At the DFT-PBEsol level, V₁₁Ir intermetallic (Immm) shows an average DOS within approximately ±0.4 eV of the Fermi level of 1.220 states/eV per atom, a shear modulus (VRH average) of 62.61 GPa, a Young's modulus (Voigt–Reuss–Hill average) of 171.4 GPa, a Poisson's ratio from the Hill-averaged bulk and shear moduli of 0.369, a longitudinal sound velocity v_l (polycrystalline) of 6.116 km/s and a v_t (polycrystal) of 2.790 km/s.
At the DFT-PBEsol level, Fe₆Al₂O (iron aluminum oxide) (Fm3̄m) (120° spin structure) shows a total magnetic moment per atom of 0.0 μB/atom.
According to AM05, Pd₂Pb intermetallic (P6₃/mmc) has an atomic volume of 17 Å3/atom.
According to DFT (r2SCAN), HgPb₃S₃Se (R3m) has a heat of formation of -0.5 eV/atom.